Computed values

With r2SCAN+rVV10 with HSE06 band edges, we obtain for the point defect I_{Se} in wurtzite CdSe (remark: this method missed its lab check) a highest stable charge q of 1 e and a lowest stable defect charge state of 0.00 e.

With r2SCAN+rVV10 with HSE06 band edges, we obtain for Co on As's site in monoclinic As2Se3 [P21/c] (on the 4e site with 3 Se neighbours at a mean 2.42 Å) (remark: a further charge may be stable; this method missed its lab check) a highest stable charge q of 1 e and a lowest stable defect charge state of -1 e.

With HSE06, we obtain for the point defect W_{Mg} in cubic ordered Mg0.25Zn0.75Se [P-43m] (ordered phase of the alloy) a highest stable charge q of 2 e and a lowest stable defect charge state of 0.00 e.

Calculations on the point defect Co_{Bi} in rhombohedral Bi2Te3 [R-3m] with r2SCAN+rVV10 with HSE06 band edges (remark: a further charge may be stable; this method missed its lab check) yield a highest stable charge q of 0.00 e.

Calculations on the point defect Li_{i} in tetragonal O3PbTi with r2SCAN with HSE06 band edges (remark: a lower state may be missing) yield a highest stable charge q of 1 e and a lowest stable defect charge state of 0.00 e.

With r2SCAN+rVV10 with HSE06 band edges, we obtain for the point defect Ti_{i} in 2H-MoSe2 [P6_3/mmc] (remark: a lower state may be missing; a further charge may be stable) a highest stable charge q of 2 e and a lowest stable defect charge state of 0.00 e.

With r2SCAN with HSE06 band edges, we obtain for the point defect Ag_{Ga} in zinc-blende GaP [F-43m] (remark: a further charge may be stable) a highest stable charge q of 0.00 e and a lowest stable defect charge state of -2 e.

Calculations on the point defect Ti_{i} in paraguanajuatite (Bi2Se3) with r2SCAN+rVV10 with HSE06 band edges (remark: a lower state may be missing; a charge may not be stable; a further charge may be stable; this method missed its lab check) yield a highest stable charge q of 4 e.